First-principles data

formula, space group, system, functional, remark, result
RuOF adsorbed on Ru(0001) precovered with 13.8 Zn per nm², -, 1.02 nm² cell, r²SCAN+rVV10//rev-vdW-DF2, "the same calculation in rev-vdW-DF2 missed its lab check on clean surfaces; may be bound too weakly, as this method favours another spin", Ead (negative = bound) -6.41 eV; adsorption energy difference from the bare surface (positive if weaker) -1.12 eV
O vacancy decorated with 2 H atoms near the amorphous HfO2/amorphous InGa3Zn2O8 interface, -, "depth in a-HfO2 = 0.1 Å, relative to interface 2", HISS, one site in one model; a metastable level in HSE06; the passivant doesn't stay bonded at the defect; includes a wider rearrangement of the stack; the same calculation in HSE06 missed its lab check, "ε(+3/+2) − E_VBM, a-InGa3Zn2O8 2.12 eV"
the Al adatom on Al-terminated Cmmm Al2Ti(110), -, "ideal cut, lowest-energy termination, with the a axis shorter than b", PBEsol, not checked against measurements; this ideal face wouldn't be stable in equilibrium, effective formation energy at 300 °C relative to the stoichiometric bulk crystal 0.12 eV
the gas-phase dissociation InMe3(NMe3)⁺ → InMe3 + NMe3⁺, -, -, ωB97M-V//ωB97X-D3(BJ), not checked against measurements, reaction energy for dissociation at 0 K 1.17 eV
clean (100)-oriented TiN surface, -, "reaction [C4H9O3P]H* + MoF6 → [C4H9O3P]MoF5* + HF at a full inhibitor layer of butylphosphonic acid (bound by BuPO3H2 → PC4H10O3* + ½ H2; 5.6 per nm²), 1.78 nm² periodic slab model", r²SCAN+rVV10, "not checked against measurements; from a constrained structure, not a true saddle; its electronic state is in doubt", saddle-point energy relative to the isolated reactants 2.70 eV
bare W(110), -, "reaction AlMe2(OiPr) → AlC4H10O* + CH3* (AlMe2(OiPr) = isopropoxodimethylaluminium) at a full inhibitor layer of acetylacetone (enol) (bound by Hacac → C5H7O2* + ½ H2; 2.7 per nm²), 1.48 nm² cell, gas at 10 Pa", transition-state theory on r²SCAN+rVV10, "not checked against measurements; from a constrained structure, not a true saddle; the product can fall back, so it assumes a further step that takes 1 s; with estimated vibrations", "log10 of the net rate per site in s⁻¹ at 150 °C, ignoring competing reactions -16.7; log10 of the net rate per site in s⁻¹ at 250 °C, ignoring competing reactions -14.1; log10 of the net rate per site in s⁻¹ at 350 °C, ignoring competing reactions -13.1"
amorphous In-Ga-Zn oxide (In:Ga:Zn = 1:4:1), -, "O atom (bonded to 2 Ga and 1 Zn; 2.64 Å from the defect) at interstitial H (charge +1; as a hydroxyl; nearest metals In at 2.4 Å, Ga at 2.5 Å, Ga at 2.6 Å, Ga at 2.8 Å and Ga at 3.0 Å)", HSE06 on r²SCAN geometries, such values missed their lab check; a learned potential made the glass, ¹⁷O quadrupole coupling constant (C_Q) 5.33 MHz
bare W(110) versus bare amorphous Al2O3, -, "initial uptake of tetrakis(dimethylamido)hafnium after the inhibitor (dimethylamino)trimethylsilane (100 Pa; a full layer wherever it stays), precursor pressure of 10 Pa", transition-state theory on r²SCAN+rVV10 (no better than guessing on published processes), "this method missed its lab check on sticking probabilities; first steps on ideal surfaces, not a film's selectivity; one patch of a glass that a learned potential made; the limits are for a further step that takes 1 s or no time; this approach missed its lab check on selectivity; uptake on W(110) may be too high; uptake on bare Al2O3 may be too high", lower limit of log10 of the uptake rate on W(110) over that on bare Al2O3 (250 °C) -1.6; lower limit of log10 of the uptake rate on W(110) over that on bare Al2O3 (350 °C) -1.7; upper limit of log10 of the uptake rate on W(110) over that on bare Al2O3 (250 °C) 1.5; upper limit of log10 of the uptake rate on W(110) over that on bare Al2O3 (350 °C) 3.0
pseudomorphic Co on Cu(111), -, -, r²SCAN+rVV10, this method missed its lab check on wetting, first-layer binding energy per atom with respect to isolated gas-phase atoms (positive if bound) 4.44 eV; ΔE_bury per atom (first ML beneath one substrate layer) -0.17 eV
vacancy of W in free-standing monolayer WSSe (Janus 2H), -, -, rev-vdW-DF2, -, lowest-energy charge state for a mid-gap Fermi level 0.00 e
gaseous [MoBr4]2, -, -, r²SCAN-D4//PBE0-D3(BJ), a ground state's spin is unsure, energy of the broken-symmetry singlet relative to the quintet 2.5 kJ/mol
the gas-phase ion-pair formation e⁻ + Bi(SiH3)2 → Bi(SiH3)⁺ + SiH3⁻ + e⁻, -, -, CCSD(T)//ωB97X-D3(BJ), not checked against measurements, minimum energy thermochemically required for the reaction at 0 K 8.06 eV
a-Si3N4 with an areal density of 4.3 per nm² for NH2 and 4.3 per nm² for NH, -, "reaction C3H8Cl2NSi* + H* → C3H9Cl2NSi at a full inhibitor layer of trichloro(propyl)silane (bound by Si(nPr)Cl3 + H* → SiC3H7Cl2* + HCl; 2.6 per nm²), 1.16 nm² periodic slab model", transition-state theory on HSE06-D3(BJ)//r²SCAN+rVV10, r2SCAN+rVV10 missed its lab check on layers' densities and losses; its edge-sharing tetrahedra may be unusually reactive; one patch of a glass that a learned potential made; other bonds change too; the loss may only thin the layer; the slab has a lower form, "log10 of the net rate per site in s⁻¹ at 150 °C, ignoring competing reactions -19.6; log10 of the net rate per site in s⁻¹ at 250 °C, ignoring competing reactions -13.0; log10 of the net rate per site in s⁻¹ at 350 °C, ignoring competing reactions -8.7; log10 of the net rate per site in s⁻¹ at 450 °C, ignoring competing reactions -5.7"
Ta–O bond cleavage in TaO(OH)2-OTaO(OH)2 (Ta2O5 cluster model) by two HF molecules in aqueous solution, -, "microsolvated by 3 additional H2O, c(preassociated etchant) = 1 mol/L, entering ligand first adds to the metal center", PBE0-D3(BJ)/SMD//B3LYP-D4, "this method missed its lab check; includes the metal's uptake of water; the metal may hold too few waters; forms with a further bridge, which can be much lower, were left out", "G(TS4) − G(separated reactants) at 25 °C (TS4 involving 2 H transfers) -72.9 kJ mol⁻¹; Gibbs energy of the fourth intermediate relative to the separated reactants (with the bond whole and a new group other than water on the metal, 25 °C) -115.8 kJ/mol; free energy of TS5 (2 H transfers) relative to isolated reactants at 25 °C -72.9 kJ mol⁻¹; Gibbs energy of the fifth intermediate relative to the separated reactants (with the bond whole and a new group other than water on the metal, 25 °C) -82.2 kJ/mol; ΔG(separated reactants → product complex) at 25 °C -109.7 kJ mol⁻¹"
tetragonal (P42/nmc) HfO2 with Cd on 3.12% of the cation sites and compensating vacancies on 1.56% of the O sites, -, "stress-free, one quasi-random Hf31CdO63 cell", LDA, "not checked against measurements; the cell is held, and may deform if free", direction-averaged optical permittivity 5.19
electron-induced dipolar dissociation of gaseous OsH4 into H⁻ and OsH3⁺, -, -, ωB97M-V//ωB97X-D3(BJ), not checked against measurements, minimum energy thermochemically required for the reaction at 0 K 10.61 eV
*CH3C(O)O + *O → *CH2C(O)O + *OH on Mo(111), -, -, rev-vdW-DF2, this method missed its lab check, energy barrier measured from the isolated adsorbed reactants 0.66 eV
"Ta-terminated CuAl2-type Ta2Si(101) with a flat, clean surface", -, "cut with its top layer 0.34 Å above the next (Si) layer, primitive surface cell", PBEsol + Boltzmann transport, the same calculation in r2SCAN missed its lab check on pure metals, "complement of the specularity parameter, 1 - p (0 for specular scattering) 0.777; (ρ_film − ρ0)·t/2 for a thick film with two identical surfaces, averaged over current directions 26.98 μΩ cm nm; thickness-normalized surface resistivity contribution, Δρ·t per surface, thick film, [010] current direction 25.34 μΩ cm nm; thickness-normalized surface resistivity contribution, Δρ·t per surface, thick film, [10-1] current direction 28.61 μΩ cm nm; surface diffuseness 1 − p of the unrelaxed structure (0 = fully specular) 0.788; thickness-normalised excess resistivity Δρ·d for one surface of a thick film, 100% diffuse scattering 34.74 μΩ cm nm"
the gas-phase dissociative electron attachment e⁻ + RhCp(PF3) → RhCp⁻ + PF3, -, -, B2GP-PLYP-D3(BJ)//ωB97X-D3(BJ), not checked against measurements; a ground state's spin is unsure, minimum energy thermochemically required for the reaction at 0 K 1.67 eV
Sr/W co-doped tetragonal ZrO2 (P42/nmc) with 3.12% Sr and 3.12% W on the cation sites, -, "zero stress, one Zr30SrWO64 special quasirandom structure (SQS)", r²SCAN+rVV10, not checked against measurements, smallest pseudocubic lattice constant 5.096 Å; length of the middle pseudocubic axis 5.105 Å; longest pseudocubic lattice parameter 5.227 Å
"SiH3(NMe2) adsorbed on hydroxylated wurtzite ZnO(10-10), with 3.0 terminal OH, 3.0 bridging OH and 3.0 H2O per nm²", -, "coverage 0.75 per nm², reacted: SiC2H10N (with H from the surface, on O)", HSE06-D3//r²SCAN+rVV10, not checked against measurements; other products may be lower, energy change on reactive adsorption of the gas-phase molecule (negative if exothermic) -0.78 eV
amorphous HfO2 film with TiN(001) top and bottom electrodes and 5.2 × 10¹⁴ cm⁻² of extra oxygen, -, O atom (bonded to 3 Hf at 2.05 to 2.09 Å; 4.1 Å into the amorphous HfO2 from the electrode's outer plane) in a stack, LAK ΔSCF on r²SCAN geometries, "atoms' shifts narrowly missed their lab check; one small model of the interface; the stack has a lower, rebuilt form; the oxide's binding energies are probably too high", "XPS binding energy of O 1s with respect to the Fermi level, calibrated to a single experimental line 529.90 eV"
dicobalt hexacarbonyl tert-butylacetylene adsorbed on bare monoclinic ZrO2(-111), -, "coverage 0.75 per nm², reacted: 2 of its O on 1 Zr, 1 of its Co on 1 O, rearranged, and in the adsorbate 1 Co-C bond opened and 1 C-C and 1 Co-C bonds formed", r²SCAN+rVV10, not checked against measurements; other products may be lower, energy change on reactive adsorption of the gas-phase molecule (negative if exothermic) -2.07 eV
Si(111) with a monolayer of H (one on each outermost Si atom), -, "etch step (*Si)GeH3 + H2O(g) → *SiH + GeH3(OH)(g) (H2O breaking the last Ge-Si back bond), lateral cell size: 1.15 nm²", rev-vdW-DF2//r²SCAN+rVV10, r2SCAN+rVV10 missed its lab check on barriers, "activation barrier relative to the adsorbed reactants 1.69 eV; ΔETS vs. isolated reactants 1.57 eV; Ea,rev (from adsorbed products) 1.38 eV; overall barrier height (greatest energy of any state above any preceding one, desorption steps included) 1.69 eV"
Si2N2O, Cmc21, "O on N's site, charge 0, spin 1/2, about C1 symmetry, nucleus: O with 2 Si at 1.63 Å, part of the defect, 2.9 Å from the atom with the most spin", r²SCAN on HSE06 geometries, this charge is never the stable one; in a test radical the isotropic part was over 25% off the all-electron value, ¹⁷O A_iso -0.09 MHz; ¹⁷O dipolar hyperfine coupling T (A∥ = a_iso + 2T) -0.16 MHz
TiN(001)/m-ZrO2(010)/TiN(001) (+5.5 O/nm²), -, Zr atom (bonded to 8 O at 2.07 to 2.50 Å; 4.0 Å from the defect's centre; 3.1 Å into the monoclinic ZrO2(010) from the electrode's outer plane) at C on O's site (0.8 Å outside the electrode's outer plane) in a stack, r²SCAN ΔSCF, "atoms' shifts narrowly missed their lab check; one small model of the interface; includes a wider rearrangement of the stack; atoms move off their sites; a final state screened by an electron from the metal, up to 1 eV under the poorly screened one; the oxide's binding energies are probably too high", "Zr 3d binding energy relative to gas-phase ZrF4 (solid referenced to the Fermi level, gas to the vacuum level) -8.82 eV"
O vacancy decorated with 2 F atoms near the amorphous SiO2/amorphous InGaZnO4 interface, -, "depth in a-InGaZnO4 = 3.3 Å, relative to interface 1", HSE06, one site in one model; shallow levels aren't counted, stable charge state q for any EF in the a-InGaZnO4 gap 0.00 e
amorphous Ga-Zn-O with Ga:Zn = 1:5, -, "Zn atom (bonded to 4 O at 1.91 to 2.05 Å) (the higher in coupling of 2 such), defect-free, melt-quenched sample 2", r²SCAN with semicore states, such values missed their lab check; a learned potential made the glass, C_Q(⁶⁷Zn) 16.9 MHz
amorphous form of InGaZnO4, -, "O atom (bonded to 2 In and 1 Ga; 1.57 Å from the defect) at interstitial H (charge -1; as a hydroxyl; nearest metals Ga at 2.3 Å, In at 2.4 Å, Ga at 2.4 Å, Ga at 2.6 Å and In at 3.0 Å)", LAK on r²SCAN geometries, "such values missed their lab check; a learned potential made the glass; metals trap two of the electrons, and in HSE06 such forms are almost never as stable as charge +1; includes a lasting rearrangement of the glass", ¹⁷O quadrupole coupling constant (C_Q) 4.28 MHz
"2×1-reconstructed Si(001), otherwise H-terminated", -, "reaction Si2H6(g) → SiH3* + SiH3* (dissociative adsorption; SiH3 goes to the Sb atom and SiH3 to the Si atom) at the two atoms of one dimer (bare Si and bare Sb), 2.36 nm² simulation cell", r²SCAN+rVV10, not checked against measurements; other bonds change too; the surface rearranged as it relaxed, "overall reaction energy, from the separated reactants to the product -0.39 eV"
O2 molecule at an interstitial site in amorphous InGaZnO with an In:Ga:Zn ratio of 5:1:3, -, "at a site beside a void where it rests at charge 0 as a triplet O2 molecule, with O bonded to Zn at 2.47 Å, In at 2.64 Å, and O bonded to Zn at 2.40 Å", DD-PBE0, "a learned potential made the glass; not checked against measurements, and a related check on crystals missed; one site in one model; includes a lasting rearrangement of the glass", (0/−) defect level below the bottom of the conduction band 1.34 eV; (−/2−) defect level below the bottom of the conduction band 0.68 eV
PF3* → PF2* + F* on the Si-terminated NiSi2(111) surface, -, -, RPBE//rev-vdW-DF2, -, ETS relative to the gas-phase reactant 1.00 eV